Calculated properties

Compound	Theory	Remark	Reaction energy at infinite separation of the adsorbed species [eV]
surface decomposition of CHOH* to HCO* + H* on the Al termination of Al<sub>3</sub>Ti(110)	r2SCAN+rVV10//rev-vdW-DF2	not checked against measurements	-0.62